DFT results

- Zr₂Se₃S₃ (Pm): r2SCAN+rVV10 atomic volume 22.9 Å³/atom